{"compound": "Hf3Sr2S8", "space_group": "C2/m", "method": "r2SCAN+rVV10", "bulk modulus B [GPa]": 58}
{"compound": "Zn2CaAs2", "space_group": "P-3m1", "method": "r2SCAN", "bulk modulus B [GPa]": 65}
{"compound": "BaFe2Se4O12", "space_group": "P2/c", "method": "r2SCAN+U", "bulk modulus B [GPa]": 54}
{"compound": "Ni4MnGe", "space_group": "C2/m", "method": "r2SCAN", "bulk modulus B [GPa]": 187}
{"compound": "Cu2YLaO2Se2", "space_group": "P4mm", "method": "r2SCAN", "bulk modulus B [GPa]": 86}
{"compound": "Cu2Rh2La3Ge2Si2", "space_group": "Immm", "method": "r2SCAN", "bulk modulus B [GPa]": 109}
{"compound": "Cu2Rh4B3", "space_group": "Amm2", "method": "r2SCAN", "bulk modulus B [GPa]": 238}
{"compound": "MgAu8Ga2", "space_group": "P-1", "method": "r2SCAN", "bulk modulus B [GPa]": 120}
{"compound": "SnAl3IrY3Ge", "space_group": "P-6", "method": "r2SCAN", "bulk modulus B [GPa]": 95}
{"compound": "Bi2Ba6AsN", "space_group": "P21/c", "method": "r2SCAN+rVV10", "bulk modulus B [GPa]": 32}
{"compound": "Rb2BiI5O15", "space_group": "Aem2", "method": "r2SCAN", "bulk modulus B [GPa]": 29}
{"compound": "LiCa3SbO6", "space_group": "R-3c", "method": "r2SCAN", "bulk modulus B [GPa]": 99}